{"formula": "TaSe4", "sg": "C2/c", "xc": "DFT (LDA)", "density of states N(E) averaged over approximately EF ± 0.4 eV [states/eV per atom]": 0.269}
{"formula": "ZrNb2Si2C5", "sg": "P3m1, no. 156", "xc": "r²SCAN+SOC", "density of states N(E) averaged over approximately EF ± 0.4 eV [states/eV per atom]": 0.271}
{"formula": "Y4RuCu2Zn", "sg": "R-3m", "case": "Co substituting for Cu, 1 in 8", "xc": "HISS", "density of states N(E) averaged over approximately EF ± 0.4 eV [states/eV per atom]": 0.485}
{"formula": "Ca2InBi5", "sg": "I4/mmm, no. 139", "case": "neutral antisite Ca on the In sublattice (CaIn), 32-atom supercell", "xc": "DFT (LDA)", "density of states N(E) averaged over approximately EF ± 0.4 eV [states/eV per atom]": 0.516}
{"formula": "Ca3Pt7Cu2", "sg": "C2/m", "case": "neutral Ca vacancy (16-fold site), 36-atom cell", "xc": "optB88-vdW", "density of states N(E) averaged over approximately EF ± 0.4 eV [states/eV per atom]": 0.510}
{"formula": "BaV2P2", "sg": "I4/mmm, no. 139", "case": "As incorporated on the P sublattice (As_P), 1 out of 10", "xc": "rev-vdW-DF2", "density of states N(E) averaged over approximately EF ± 0.4 eV [states/eV per atom]": 0.699}
{"formula": "Ta4AlSi", "sg": "P4/mcc, no. 124", "case": "neutral interstitial B atom (B_i), 24-atom supercell", "xc": "DFT-PBEsol", "density of states N(E) averaged over approximately EF ± 0.4 eV [states/eV per atom]": 0.561}
{"formula": "CaRhN", "sg": "P42/mmc, no. 131", "case": "neutral Rh vacancy (VRh), 24-atom supercell", "xc": "hybrid DFT (HSE06)", "density of states N(E) averaged over approximately EF ± 0.4 eV [states/eV per atom]": 0.337}
{"formula": "AgCu3In", "sg": "P-1", "case": "neutral In-on-Cu antisite (site 4 of 4), 30-atom cell", "xc": "SG4", "density of states N(E) averaged over approximately EF ± 0.4 eV [states/eV per atom]": 0.302}
{"formula": "MgNi2AsO6", "sg": "R3, no. 146", "case": "Te incorporated on the As sublattice (TeAs), 1 out of 4", "xc": "AM05", "density of states N(E) averaged over approximately EF ± 0.4 eV [states/eV per atom]": 0.299, "spin polarization near the Fermi level [%]": 44.64, "net spin magnetisation per cell [μ_B]": 13.12, "max. atomic spin moment ms [μ_B]": 1.427}
{"formula": "ordered Hf0.5Ti0.5Se1.5Te0.5", "sg": "P21/m, no. 11", "xc": "DFT (LDA)", "density of states N(E) averaged over approximately EF ± 0.4 eV [states/eV per atom]": 0.415}
{"formula": "Ti8C4N3O", "sg": "R-3m", "case": "Cl substituting for C (site 1 of 2), 1 in 8", "xc": "DFT-PBEsol", "density of states N(E) averaged over approximately EF ± 0.4 eV [states/eV per atom]": 0.366}
{"formula": "Sr2Pt3AuSi4", "sg": "P-4m2, no. 115", "case": "neutral Au vacancy (VAu), 40-atom supercell", "xc": "hybrid DFT (HSE06)", "density of states N(E) averaged over approximately EF ± 0.4 eV [states/eV per atom]": 0.360}
{"formula": "Y5Ge3C", "sg": "P63/mcm, no. 193", "xc": "DFT-PBEsol", "density of states N(E) averaged over approximately EF ± 0.4 eV [states/eV per atom]": 0.574}
{"formula": "Hf2TaS4Se2", "sg": "P-3m1, no. 164", "xc": "DFT (LDA)", "density of states N(E) averaged over approximately EF ± 0.4 eV [states/eV per atom]": 0.258}
{"formula": "Sc5CuZn4", "sg": "P4/mmm, no. 123", "xc": "DFT-PBEsol", "density of states N(E) averaged over approximately EF ± 0.4 eV [states/eV per atom]": 0.875}
{"formula": "MnNiGe", "sg": "Cmcm, no. 63", "xc": "DFT-PBEsol", "density of states N(E) averaged over approximately EF ± 0.4 eV [states/eV per atom]": 0.688, "spin polarization near the Fermi level [%]": -16.17, "max. atomic spin moment ms [μ_B]": 2.602}
{"formula": "Hf3PTe3", "sg": "P21/m", "xc": "DFT (r2SCAN)", "density of states N(E) averaged over approximately EF ± 0.4 eV [states/eV per atom]": 0.349}
{"formula": "NiCu2Al2", "sg": "R3m, no. 160", "case": "Sn incorporated on the Al sublattice (SnAl) (next to 6 Al and 6 Cu), 1 out of 14", "xc": "DFT-PBEsol", "density of states N(E) averaged over approximately EF ± 0.4 eV [states/eV per atom]": 0.490}
{"formula": "MgHf2Zr", "sg": "P4mm, no. 99", "case": "Zn incorporated on the Mg sublattice (ZnMg), 1 out of 9", "xc": "HSE12", "density of states N(E) averaged over approximately EF ± 0.4 eV [states/eV per atom]": 0.641}
{"formula": "Zr2RuGa8", "sg": "P4/mmm, no. 123", "xc": "TM", "density of states N(E) averaged over approximately EF ± 0.4 eV [states/eV per atom]": 0.379}
{"formula": "La3Pt3Ge", "sg": "P-1, no. 2", "case": "neutral La vacancy (VLa) (15-fold site), 28-atom supercell", "xc": "HSE12", "density of states N(E) averaged over approximately EF ± 0.4 eV [states/eV per atom]": 0.548}
{"formula": "Ba2Ir3AgSn4", "sg": "P-4m2, no. 115", "case": "neutral native Ir interstitial (Ir_i), 30-atom supercell", "xc": "DFT-PBEsol", "density of states N(E) averaged over approximately EF ± 0.4 eV [states/eV per atom]": 0.626}
{"formula": "Sc3Cu6Ga5", "sg": "C2/m, no. 12", "xc": "DFT (r2SCAN)", "density of states N(E) averaged over approximately EF ± 0.4 eV [states/eV per atom]": 0.472}